First-principles data

With DFT-PBEsol, we obtain for Na substituting for Hf in HfZrCN [P3m1] (1 in 9) a density of states within about 0.4 eV of the Fermi level of 0.314 states/eV per atom.

With DFT (LDA), we obtain for the (010) surface of SnSiO4 [Cmmm] (16.1 Å film) a surface energy of 1.54 J/m².

Calculations on the RuTeSe(010) surface [Pmn2$_1$, no. 31] (18.5 Å film) with DFT-PBE yield an ionization potential of 4.57 eV.

With HSE06@PBE, we obtain for the (110) surface of Na2HF [P4/mmm] (7.0 Å film) an electron affinity of 0.69 eV.